First-principles data

| compound | system | method | remark | result |
|---|---|---|---|---|
| an adlayer of CH2CHCHCH2 on Ru(10-11) | 0.93 nm² cell | rev-vdW-DF2 | - | mean adsorption energy per adsorbate (negative if bound) (1.1 per nm²) -2.75 eV; mean adsorption energy per adsorbate (negative if bound) (2.2 per nm²) -2.65 eV; mean adsorption energy per adsorbate (negative if bound) (3.2 per nm²) -2.46 eV; mean adsorption energy per adsorbate (negative if bound) (4.3 per nm²) -1.81 eV |
| an adlayer of CO on Mo(111) | 1.2 nm² cell | r2SCAN+rVV10//rev-vdW-DF2 | the surface itself rearranges | mean adsorption energy per adsorbate (negative if bound) (19.1 per nm²) -1.13 eV |
| layer of NO adsorbed on the scandium/silicon-terminated (010) facet of ScSi (indexed with c < a < b) | 1.16 nm² cell | RPBE//rev-vdW-DF2 | not checked against measurements; the surface itself rearranges; lies above a mixture of thinner and denser layers in rev-vdW-DF2; the program warned about an electronic state | mean adsorption energy per adsorbate (negative if bound) (5.2 per nm²) -2.53 eV |
| CO overlayer on Ni(111) | 0.85 nm² cell | rev-vdW-DF2 | not checked against measurements | mean adsorption energy per adsorbate (negative if bound) (1.2 per nm²) -2.01 eV; mean adsorption energy per adsorbate (negative if bound) (4.7 per nm²) -2.00 eV; mean adsorption energy per adsorbate (negative if bound) (7.1 per nm²) -1.99 eV; mean adsorption energy per adsorbate (negative if bound) (9.4 per nm²) -1.98 eV; mean adsorption energy per adsorbate (negative if bound) (11.8 per nm²) -1.78 eV; mean adsorption energy per adsorbate (negative if bound) (14.2 per nm²) -1.57 eV |
| CH3/NiAl(110), Al/Ni-terminated surface | 0.94 nm² cell | RPBE//rev-vdW-DF2 | not checked against measurements | mean adsorption energy per adsorbate (negative if bound) (1.1 per nm²) -1.12 eV; mean adsorption energy per adsorbate (negative if bound) (7.5 per nm²) -1.13 eV; mean adsorption energy per adsorbate (negative if bound) (8.5 per nm²) -1.14 eV; mean adsorption energy per adsorbate (negative if bound) (9.6 per nm²) -1.01 eV; mean adsorption energy per adsorbate (negative if bound) (10.7 per nm²) -0.85 eV |
| AlF overlayer on Rh(211) | 1.07 nm² cell | optB88-vdW//rev-vdW-DF2 | not checked against measurements | mean adsorption energy per adsorbate (negative if bound) (0.9 per nm²) -3.75 eV; mean adsorption energy per adsorbate (negative if bound) (5.6 per nm²) -3.90 eV; mean adsorption energy per adsorbate (negative if bound) (11.2 per nm²) -3.70 eV |
| an adlayer of iPr-dad on Ni/Si-terminated NiSi(111) | 1.54 nm² cell, iPr-dad: 1,4-diisopropyl-1,4-diazabutadiene | r2SCAN+rVV10//rev-vdW-DF2 | not checked against measurements | mean adsorption energy per adsorbate (negative if bound) (0.6 per nm²) -3.64 eV; mean adsorption energy per adsorbate (negative if bound) (1.3 per nm²) -3.49 eV; mean adsorption energy per adsorbate (negative if bound) (1.9 per nm²) -2.99 eV; mean adsorption energy per adsorbate (negative if bound) (2.6 per nm²) -2.31 eV |
| CH3/Ti5Si3(0001), Si/Ti-terminated surface | 1.44 nm² cell | optB88-vdW//rev-vdW-DF2 | not checked against measurements; the surface itself rearranges; at best metastable in rev-vdW-DF2; its magnetic state may differ from rev-vdW-DF2's; the program warned about an electronic state | mean adsorption energy per adsorbate (negative if bound) (12.5 per nm²) -1.38 eV |
| NH3(ads) layer on MoSi2(110) (tetragonal phase, Mo/Si-term.) | 1.25 nm² cell | optB88-vdW//rev-vdW-DF2 | not checked against measurements; a forced packing, past saturation; the program warned about an electronic state | mean adsorption energy per adsorbate (negative if bound) (6.4 per nm²) -0.73 eV; mean adsorption energy per adsorbate (negative if bound) (7.2 per nm²) -0.61 eV |
| an adlayer of C6H6 on Si-terminated tetragonal WSi2(112) | 1.66 nm² cell | optB88-vdW//rev-vdW-DF2 | not checked against measurements | mean adsorption energy per adsorbate (negative if bound) (0.6 per nm²) -1.00 eV; mean adsorption energy per adsorbate (negative if bound) (1.2 per nm²) -0.98 eV; mean adsorption energy per adsorbate (negative if bound) (1.8 per nm²) -0.89 eV; mean adsorption energy per adsorbate (negative if bound) (2.4 per nm²) -0.83 eV |
| AlCl overlayer on Cu(111) | 0.9 nm² cell | optB88-vdW//rev-vdW-DF2 | not checked against measurements | mean adsorption energy per adsorbate (negative if bound) (1.1 per nm²) -2.10 eV; mean adsorption energy per adsorbate (negative if bound) (6.7 per nm²) -2.25 eV; mean adsorption energy per adsorbate (negative if bound) (10.0 per nm²) -2.08 eV |
| PF3 overlayer on Co(0001) | 0.85 nm² cell | r2SCAN+rVV10//rev-vdW-DF2 | not checked against measurements; its magnetic state may differ from rev-vdW-DF2's | mean adsorption energy per adsorbate (negative if bound) (5.9 per nm²) -1.43 eV |
| an adlayer of NH3 on Si-terminated C54-TiSi2(111) | 1.36 nm² cell | RPBE//rev-vdW-DF2 | not checked against measurements | mean adsorption energy per adsorbate (negative if bound) (0.7 per nm²) -0.24 eV; mean adsorption energy per adsorbate (negative if bound) (2.9 per nm²) -0.08 eV; mean adsorption energy per adsorbate (negative if bound) (4.4 per nm²) 0.06 eV |
| CH3 adlayer on the Si-terminated TiSi(210) surface (b < c < a) | 0.97 nm² cell | optB88-vdW//rev-vdW-DF2 | not checked against measurements | mean adsorption energy per adsorbate (negative if bound) (1.0 per nm²) -1.98 eV |
| CO overlayer on Ir(111) | 1.03 nm² cell | optB88-vdW//rev-vdW-DF2 | - | mean adsorption energy per adsorbate (negative if bound) (13.6 per nm²) -1.60 eV; mean adsorption energy per adsorbate (negative if bound) (15.5 per nm²) -1.45 eV |
| NH3 overlayer on δ-Ni2Si(100) with Ni termination (Miller indices for b < a < c) | 1.05 nm² cell | rev-vdW-DF2 | not checked against measurements | mean adsorption energy per adsorbate (negative if bound) (6.7 per nm²) -0.66 eV |
| an adlayer of NO on Hf/N-terminated HfN(100) | 1.03 nm² cell | r2SCAN+rVV10//rev-vdW-DF2 | not checked against measurements; the surface itself rearranges; the program warned about an electronic state; may be too high, as it was run without spin; may be far too high, as forms that rebuild the surface were set aside | mean adsorption energy per adsorbate (negative if bound) (8.8 per nm²) -2.41 eV |
| C6H6-covered Si-terminated Mo3Si(110) | 2.03 nm² cell | rev-vdW-DF2 | not checked against measurements | mean adsorption energy per adsorbate (negative if bound) (0.5 per nm²) -0.52 eV; mean adsorption energy per adsorbate (negative if bound) (1.0 per nm²) -0.54 eV; mean adsorption energy per adsorbate (negative if bound) (1.5 per nm²) -0.53 eV; mean adsorption energy per adsorbate (negative if bound) (2.0 per nm²) -0.54 eV; mean adsorption energy per adsorbate (negative if bound) (2.5 per nm²) -0.53 eV; mean adsorption energy per adsorbate (negative if bound) (3.0 per nm²) -0.53 eV |
| NH3-covered Si-terminated NbSi2(10-12) | 1.53 nm² cell | r2SCAN+rVV10//rev-vdW-DF2 | not checked against measurements | mean adsorption energy per adsorbate (negative if bound) (0.7 per nm²) -0.98 eV |
| CO overlayer on W(110) | 1.14 nm² cell | optB88-vdW//rev-vdW-DF2 | a forced packing, past saturation; lies above a mixture of thinner and denser layers in rev-vdW-DF2 | mean adsorption energy per adsorbate (negative if bound) (15.8 per nm²) -1.32 eV |
| an adlayer of CO on Al-terminated θ-CuAl2(001) | 1.46 nm² cell | r2SCAN+rVV10//rev-vdW-DF2 | not checked against measurements; the surface itself rearranges | mean adsorption energy per adsorbate (negative if bound) (5.5 per nm²) -1.14 eV |
| an adlayer of dmbd on Ru/Si-terminated CsCl-type RuSi(110) | 0.97 nm² cell, dmbd: 2,3-dimethylbutadiene | optB88-vdW//rev-vdW-DF2 | not checked against measurements; a forced packing, past saturation | mean adsorption energy per adsorbate (negative if bound) (4.1 per nm²) -0.26 eV |
| NO/TiN(100), N/Ti-terminated surface | 1.07 nm² cell | RPBE//rev-vdW-DF2 | not checked against measurements | mean adsorption energy per adsorbate (negative if bound) (16.8 per nm²) -0.51 eV |
| NH3 overlayer on Pt(111) | 1.29 nm² cell | rev-vdW-DF2 | - | mean adsorption energy per adsorbate (negative if bound) (0.8 per nm²) -1.19 eV; mean adsorption energy per adsorbate (negative if bound) (3.1 per nm²) -0.94 eV; mean adsorption energy per adsorbate (negative if bound) (4.7 per nm²) -0.73 eV |